- CdSe [P3221]: HSE06+D3 net spin moment 0.00 μB per atom
- monoclinic Li2MgHfS4 [C2/m, #12]: r²SCAN+rVV10 net spin moment 0.00 μB per atom
- rhombohedral Li5MgIn2 [R-3m, #166]: r²SCAN net spin moment 0.00 μB per atom
- La6PrTe8 [Fm-3m]: r²SCAN+rVV10 (remark: 4f moments left out) net spin moment 0.00 μB per atom
- monoclinic ErBO3 [C2/c, #15]: r²SCANh (remark: 4f moments left out) net spin moment 0.00 μB per atom
- tetragonal BaIn2Al2 [I4/mmm, #139]: r²SCAN net spin moment 0.00 μB per atom
- orthorhombic Ta3W [Immm, #71]: r²SCAN net spin moment 0.00 μB per atom
- orthorhombic Ho2GaSe [Cmcm, #63]: r²SCAN (remark: 4f moments left out) net spin moment 0.00 μB per atom
- rhombohedral ZnMnO3 [R-3, #148]: r²SCAN (remark: the magnetic order is undecided) net spin moment 0.60 μB per atom
- tetragonal Er2Ti2O5S2 [I4/mmm, #139]: r²SCAN (remark: 4f moments left out) net spin moment 0.00 μB per atom
- rhombohedral La2CCl [R-3m, #166]: r²SCAN net spin moment 0.00 μB per atom
- tetragonal Al2SbP [P-4m2, #115]: HSE net spin moment 0.00 μB per atom
- YPtSi [Pnma]: r²SCAN net spin moment 0.00 μB per atom
- triclinic SrSnGeO5 [P-1, #2]: r²SCAN+rVV10 net spin moment 0.00 μB per atom
- monoclinic SbSe2 [C2/m, #12]: r²SCAN+rVV10 net spin moment 0.00 μB per atom
- inverse perovskite La3InO: r²SCAN+rVV10 net spin moment 0.00 μB per atom